TiN in Fm-3m, Ru migration by the vacancy mechanism, on Ti's site, paired with a vacancy of Ti by PBEsol on r²SCAN geometries (remark: the same calculation in r2SCAN missed its lab check) => Ea for diffusion at constant cv 3.42 eV